Simulation summary

Within PBE, half-Heusler HfPtGe is found to have an elastic stiffness c44 of 77.22 GPa, a Hill-averaged Poisson ratio of 0.322, a longitudinal sound velocity vl (polycrystalline) of 4.298 km/s, a transverse sound velocity vt of the polycrystalline aggregate of 2.201 km/s and an elastic Debye temperature θD of 272.2 K.

Within r²SCAN, SnSi₃ [No. 12] is found to have a cell volume per atom of 23 Å^3/atom.

rhombohedral Al₄C₃ (under biaxial strain of -1.5% in the (0001) plane) was studied in PBEsol, where its calculated smallest valence-to-conduction band gap at the same k-point equals 1.925 eV.

Ta₂Nb₃P₅ [No. 166] was studied in PET-MAD-S 1.6 (machine-learned potential), where its formation energy equals -0.6 eV atom⁻¹.